First-principles data

crystal  symmetry  case  method  remark  result  measured
YZn4In  Cmmm  -  PET-OMat-S (machine-learned potential)  -  VRH shear modulus G 33.73 GPa; E_VRH 87.24 GPa; Poisson's ratio (Hill) 0.293; longitudinal wave speed cL in a polycrystal 4.104 km s⁻¹; polycrystalline shear wave velocity 2.220 km s⁻¹; θD from elastic constants 277.4 K  -
Cd4Se3Te  Cm  -  PBEsol  -  computed energy gap 0.31 eV  -
YPtP  P-6m2  -  LAK  -  V/N 19.4 Å3/atom  -
BaCdCu4O6  Pmm2  -  LDA  doubtful: it includes the strain energy of another functional's geometry  formation energy from the elements -1.24 eV/atom  -
LiBiO3  R3c  lattice fixed to that of LiNbO3  GW (G0W0 from PBEsol)  -  computed energy gap 1.97 eV  unstrained LiBiO3 (Pccn): optical gap 1.63 eV (diffuse reflectance)
SrTi3O7  P21/m  -2% uniaxial strain along [100]  PBEsol  -  V/N 12.0 Å3/atom  -
Ti7GaN2  Fm-3m  -  PBEsol  -  near-Fermi-level density of states (DOS, window half-width ≈ 0.2 eV) 0.998 states/eV per atom; VRH shear modulus G 78.93 GPa; E_VRH 205.9 GPa; C11 294.1 GPa; C12 116.2 GPa; C44 72.87 GPa  -
NbSn2Se6  C2/m  at 2 GPa  r2SCAN+D3(BJ)  -  lattice parameter a 13.47 angstrom; b lattice parameter 3.668 angstrom; unit-cell parameter c 8.931 angstrom; D_calc 6.184 g/cm3; mean nearest-neighbor separation 2.627 angstrom; shortest center-to-vertex distance in the Nb coordination polyhedron 2.586 angstrom  -